Computed values

We ran SevenNet-0 (machine-learned potential) on tetragonal Ti<sub>5</sub>MoCo<sub>4</sub> in P4/mmm (biaxially strained by +0.75% in the (001) plane) and found that its energy relative to the unstrained structure is 0.603 meV atom⁻¹ and its average of the two in-plane principal stresses (tension taken as positive) is 0.955 GPa.